Formula  Case  Method  Remark  Result
hydroxylated α-Al2O3(0001), with 15.3 bridging OH per nm²  band of the O-H stretch of OH bonded to two Al (one mode per cell) at the reacting site after the step O-SiMe3* + TiCl4 → O-TiCl3* + SiMe3Cl (earlier: SiMe3(NMe2) binds at O-H and loses NMe2 as HNMe2), 1.4 nm² cell  rev-vdW-DF2  such values missed their lab check in r2SCAN+rVV10; the product may have lower forms  harmonic vibrational frequency 3705 1/cm
otherwise H-covered Si(110)  band of the symmetric C-H stretch of CH3 bonded to Ge (one mode per cell) at the reacting site before the step CH3* + H* → CH4(g) (at two bonded surface atoms (Ge-CH3 and Ge-H)), 1.3 nm² cell  r2SCAN+rVV10  -  harmonic vibrational frequency 3035 1/cm; anharmonic vibrational frequency in the Morse approximation 2908 1/cm; vibrational wavenumber in the harmonic approximation with hydrogen exchanged for deuterium 2175 1/cm